With BEEF-vdW, we obtain for Sc<sub>3</sub>Hf<sub>2</sub>ZrRu<sub>3</sub>Ir<sub>3</sub> (space group Imm2) a DOS near E<sub>F</sub> (about ±0.4 eV) of 0.344 states/eV per atom.